We ran r2SCAN meta-GGA on Pt2PdSi [Cmcm] and found that its shear modulus is 41 GPa and its Young's modulus is 117 GPa.
We ran Ziman's formula (on r²SCAN's electron-phonon coupling, with PBEsol's spin-orbit correction) on orthorhombic Ba2Pt3 [#64] and found that its rise of the phonon-limited resistivity with temperature at 300 K is 0.341 % per K.
When trigonal Pt2Au [#164] is calculated with the bands' velocities (r²SCAN, with PBEsol's spin-orbit correction), the plasma energy in r2SCAN, with any correction for spin-orbit coupling is 6.07 eV.
We ran strained cells' stresses (r²SCAN) on half-Heusler TiPtGe [#216] and found that its longitudinal modulus, as AMSET was given it is 257 GPa.
We ran r2SCAN meta-GGA on CsCeSiSe4 [P212121] and found that its energy of formation is -1.50 eV/atom.
We ran HSE06+D3 on ScSbTe3 [Pnma] and found that its calculated band gap is 1.07 eV.
When tetragonal HgIn2GeAs4 [#121] is calculated with r²SCAN+rVV10, the net moment is 0.00 μB/atom.
We ran HSE06 hybrid DFT on tetragonal Sr2AmTiO6 [#123] and found that its calculated band gap is 2.42 eV.